DFT results

Compound & Space group & System & Method & Remark & Isotropic ¹¹⁹Sn hyperfine coupling constant A_iso [MHz] & Anisotropic ¹¹⁹Sn hyperfine coupling constant b (A∥ = a + 2b) [MHz] \\
\hline
rutile SnO2 & P42/mnm & Ga on Sn's site next to In on Sn's site, charge -1, spin 1/2, about Cs symmetry, nucleus: Sn with 6 O at 2.05 to 2.09 Å, 3.61 Å from the atom with the most spin & HSE06 & the isotropic part lacks core polarization & 16.3 & -0.46 \\